crystal	case	functional	remark	F dissociation energy to interstitial F 5.1 Å into a-InGaZnO4, EF at mid-gap of a-InGaZnO4 [eV]
nitrogen on the oxygen site with added fluorine near the interface of a-SiO2 on a-InGaZnO4	a-InGaZnO4 side of interface 1, d = 6.5 Å	DFT-HSE06	one site in one model; includes a wider rearrangement of the stack; a lower state of another sort isn't counted; an unsure charge correction; not checked against measurements	0.87